Calculated properties

PET-OMat-S (machine-learned potential) predicts that Cu6PtCo in P-6m2 has an isotropic shear modulus μ (Hill approximation) of 49.30 GPa, a Hill-averaged Young's modulus of 133.5 GPa, a C11 of 227.1 GPa, a C12 of 133.2 GPa, a C13 of 100.0 GPa and a C33 of 254.4 GPa.

PBEsol gives AlGa2P3 in P3m1 an isotropic shear modulus μ (Hill approximation) of 50.38 GPa, a Hill-averaged Young's modulus of 126.3 GPa, a C11 of 161.8 GPa, a C12 of 52.11 GPa and a C13 of 42.33 GPa.

MACE-MPA-0 (machine-learned potential) gives SnInAgO4 in Pmc21 an isotropic shear modulus μ (Hill approximation) of 19.38 GPa, a Hill-averaged Young's modulus of 54.53 GPa, a Poisson's ratio from the Hill-averaged bulk and shear moduli of 0.407, a speed of sound (longitudinal, polycrystalline) of 4.180 km/s, a S-wave velocity of the polycrystalline material of 1.655 km/s and a Debye temperature derived from elastic moduli of 233.9 K.

MACE-MPA-0 (machine-learned potential) gives W2MoO9 in P-3m1 an isotropic shear modulus μ (Hill approximation) of 109.9 GPa, a Hill-averaged Young's modulus of 278.6 GPa, a C11 of 340.4 GPa, a C12 of 100.0 GPa, a C13 of 158.5 GPa and a C33 of 282.1 GPa.

PET-OMat-S (machine-learned potential) gives CuNaS in P4/nmm (constrained to the NaCuSe lattice) an isotropic shear modulus μ (Hill approximation) of 12.81 GPa, a Hill-averaged Young's modulus of 31.28 GPa, a C11 of 48.38 GPa, a C12 of 12.49 GPa, a C13 of 11.40 GPa and a C33 of 18.79 GPa.

PET-OMat-S (machine-learned potential) predicts that MoW2Ta in C2/m (C2/m atomic arrangement with 67% mixed pairs) has an isotropic shear modulus μ (Hill approximation) of 100.3 GPa, a Hill-averaged Young's modulus of 266.4 GPa, a highest zone-center phonon frequency of the computed cell of 241.5 cm^-1, an E_rel (reference: C2/m ordering, 44% unlike pairs) of -7.776 meV/atom, a Poisson's ratio from the Hill-averaged bulk and shear moduli of 0.328 and a speed of sound (longitudinal, polycrystalline) of 4.916 km/s.

SevenNet-l3i5 (machine-learned potential) predicts that SnCa6GeO2 in P4/mmm has an isotropic shear modulus μ (Hill approximation) of 33.76 GPa, a Hill-averaged Young's modulus of 85.10 GPa, a C11 of 106.3 GPa, a C12 of 31.69 GPa, a C13 of 39.04 GPa and a C33 of 100.3 GPa.

r²SCAN+D3(BJ) predicts that Lu2O3 in R-3 has an isotropic shear modulus μ (Hill approximation) of 76.82 GPa, a Hill-averaged Young's modulus of 194.0 GPa, a C11 of 296.3 GPa, a C12 of 115.2 GPa and a C13 of 70.22 GPa. Experimentally, Lu2O3 (Ia-3) has a Young's modulus of 178 GPa (ceramic). Experimentally, Lu2O3 (Mn2O3 type, Ia-3) has a shear modulus of 69.31 GPa (polycrystal, 293 K, 96% dense, resonance).

PET-OMat-S (machine-learned potential) predicts that half-Heusler BiPdY has an isotropic shear modulus μ (Hill approximation) of 38.69 GPa, a Hill-averaged Young's modulus of 98.62 GPa, a C11 of 118.0 GPa, a C12 of 50.30 GPa, a C44 of 42.29 GPa and a Poisson's ratio from the Hill-averaged bulk and shear moduli of 0.275.

PET-OMat-S (machine-learned potential) gives PdCrOSe in Pm (remark: doubtful: it relaxed to a cell whose proportions differ from the given one's by over 8%) an isotropic shear modulus μ (Hill approximation) of 52.81 GPa, a Hill-averaged Young's modulus of 134.1 GPa, a Poisson's ratio from the Hill-averaged bulk and shear moduli of 0.269, a speed of sound (longitudinal, polycrystalline) of 5.041 km/s, a S-wave velocity of the polycrystalline material of 2.833 km/s and a Debye temperature derived from elastic moduli of 372.6 K.

PET-OMat-S+D3(BJ) (machine-learned potential) gives monoclinic InSe an isotropic shear modulus μ (Hill approximation) of 11.93 GPa, a Hill-averaged Young's modulus of 31.11 GPa, an energy difference ΔE with respect to the P63/mmc phase of -0.54 meV/atom and a Poisson's ratio from the Hill-averaged bulk and shear moduli of 0.303.

PET-OMAD-S+D3(BJ) (machine-learned potential) gives VNaSeS in P-6m2 an isotropic shear modulus μ (Hill approximation) of 52.70 GPa, a Hill-averaged Young's modulus of 129.5 GPa, a C11 of 154.1 GPa, a C12 of 48.23 GPa, a C13 of 40.36 GPa and a C33 of 151.2 GPa.

revPBE predicts that Al3SbAs2 in Imm2 has an isotropic shear modulus μ (Hill approximation) of 35.93 GPa, a Hill-averaged Young's modulus of 89.27 GPa, a Poisson's ratio from the Hill-averaged bulk and shear moduli of 0.242, an empirically predicted hardness HV of 5.425 GPa and a speed of sound (longitudinal, polycrystalline) of 5.338 km/s.

SevenNet-0 (machine-learned potential) gives GaIn4As2P3 in I-4m2 an isotropic shear modulus μ (Hill approximation) of 26.45 GPa, a Hill-averaged Young's modulus of 68.39 GPa, a C11 of 93.44 GPa, a C12 of 31.56 GPa, a C13 of 39.86 GPa and a C33 of 85.86 GPa.

MACE-MPA-0 (machine-learned potential) gives Cd3ZnSe4 in Cm an isotropic shear modulus μ (Hill approximation) of 15.00 GPa, a Hill-averaged Young's modulus of 40.28 GPa, a Poisson's ratio from the Hill-averaged bulk and shear moduli of 0.343, a speed of sound (longitudinal, polycrystalline) of 3.463 km/s, a S-wave velocity of the polycrystalline material of 1.692 km/s and a Debye temperature derived from elastic moduli of 185.3 K.

rigid-ion Morse (force field) gives BaGe2O5 in P-1 an isotropic shear modulus μ (Hill approximation) of 62.00 GPa, a Hill-averaged Young's modulus of 154.2 GPa, a Poisson's ratio from the Hill-averaged bulk and shear moduli of 0.243, a speed of sound (longitudinal, polycrystalline) of 5.502 km/s, a S-wave velocity of the polycrystalline material of 3.205 km/s and a Debye temperature derived from elastic moduli of 456.5 K.